DFT results

crystal	case	theory	remark	energy difference from the polar Pca2_1 phase, E − E(Pca2_1) [meV per formula unit]
tetragonal (P42/nmc) Hf0.5Zr0.5O2 with Ta on 6.25% of the cation sites and N on 3.12% of the anion sites	stress-free, one quasi-random Hf15Zr15Ta2O62N2 cell	PBEsol	the same calculation in r2SCAN+rVV10 missed its lab check	51.1
monoclinic (P21/c) ZrO2 with Mg on 6.25% of the cation sites and compensating vacancies on 3.12% of the O sites	stress-free, one quasi-random Zr30Mg2O62 cell	r2SCAN+rVV10	not checked against measurements	-38.2